Computed values

## tetragonal Ta4BC (P4/nbm, no. 125)
PET-OMAD-S (machine-learned potential) results
atomic volume: 13.0 Å3/atom

## tetragonal ordered Sc0.5Al0.5N (P4/mmm, no. 123)
PET-MAD-S 1.6+D3(BJ) (machine-learned potential) results
remark: without LO-TO splitting
highest phonon wavenumber at q = 0 (without LO–TO splitting): 664 cm-1

## ilmenite CdSnO3
MACE-MPA-0 (machine-learned potential) results
atomic volume: 13.5 Å3/atom

## Mg3S2Se (P3m1)
PBEsol results
atomic volume: 23.7 Å3/atom